First-principles data

Mg$_6$Ir$_7$Al$_{16}$ (#225) by DFT (r2SCAN) => a* − b* -12